Simulation summary

We ran r2SCAN on Fe4Ge (I4/m, tetragonal) and found that its R at λ = 450 nm is 50 %, its R at λ = 550 nm is 53 %, its R at λ = 633 nm is 53 % and its R at λ = 650 nm is 54 %.
We ran r²SCAN+U on GaNi2O6Sb (R3, rhombohedral) and found that its mn* parallel to the (001) plane is 0.34 m₀ and its electron effective mass along c is 0.31 m₀.
We ran r2SCAN on IrNi2Sn4 (R-3m, rhombohedral) and found that its mean Bader atomic volume of iridium is 22.3 Å³, its mean Bader atomic volume of nickel is 14.5 Å³ and its mean Bader atomic volume of tin is 20.4 Å³.
We ran r2SCAN on Hf2N6NbSc3 (C2/m, monoclinic) and found that its σ_abs/V for a small spherical nanoparticle in water at λ = 400–700 nm is 44 μm²/μm³ and its σ_abs/V for a small spherical nanoparticle in water at λ = 700–1350 nm is 4.3 μm²/μm³.